Computed values

AgPd3Al3 [No. 44] by r2SCAN meta-GGA → volume per atom 15.1 Å^3/atom